Compound & Symmetry & Case & experimental value & Method & Remark & Result \\
\hline
4H-silicon carbide & P6$_{3}$mc, #186 & silicon-site germanium (site 2 of 2), site fraction 1/16 & undoped SiC (4H, P63mc): band gap 3.26 eV (indirect) & HSE & - & calculated widest gap near the Fermi level 3.126 eV; calculated gap between filled and empty levels 3.126 eV \\
Ga1 Mg1 Pd1(100) surface & Pnma, #62 & 5.8 Å thick layer & - & r²SCAN & - & calculated band gap 0.00 eV \\
B1 Ge2 Hf6 & P31m, #157 & neutral vacant hafnium site (14-fold site), 27-site supercell & - & GGA-PBEsol & - & density of states within about 0.4 eV of the Fermi level 0.740 states/eV per atom \\
Pt2SSe & P-4m2 & Sb substituting for S, 1 in 8 & - & HSE & - & calculated widest gap near the Fermi level 1.019 eV; calculated gap between filled and empty levels 0.000 eV \\
MnFe3PtNi3 & Cm & - & - & HISS & not the ground state & density of states within about 0.4 eV of the Fermi level 0.224 states/eV per atom; spin polarisation near the Fermi level -25.36 %; largest spin moment on one atom 4.042 μB \\
AlB2-type ScZn$_{2}$(11$\bar{2}$0) surface & - & 6.4 Å thick layer & - & HSE & doubtful: it includes the strain energy of another functional's geometry & surface energy 1.55 J/m² \\
BaCuSn & P4/nmm & Zr substituting for Ba, 1 in 8 & - & r²SCAN & - & density of states within about 0.4 eV of the Fermi level 0.536 states/eV per atom \\
In1 Na1 S4 Zn2 & Cm, #8 & - & - & r²SCAN & - & bulk modulus 51 GPa \\
Ag1 Al1 Cu3 Ti1 & Amm2, #38 & - & - & EAM (force field) & - & volume 15.0 Å³ per atom \\
hafnium dodecaboride & Fm$\bar{3}$m, #225 & boron-site carbon, C doping level: 8.33% & - & HSE & doubtful: this method may have relaxed the cell to another structure than the given one & density of states within about 0.4 eV of the Fermi level 0.070 states/eV per atom \\
ordered Ge$_{0.6875}$Si$_{0.3125}$ & Cm, #8 & - & - & r²SCAN & - & lattice constant a 25.93 Å; lattice constant b 3.958 Å; lattice constant c 6.850 Å; β of the conventional cell 95.02 ° \\
Co7 Rh5 & P3m1, #156 & - & - & GGA-PBEsol & - & elastic constant C13 139.0 GPa; elastic constant C33 439.0 GPa; elastic constant C44 100.6 GPa; largest spin moment on one atom 1.893 μB; Poisson's ratio (Hill average) 0.290 \\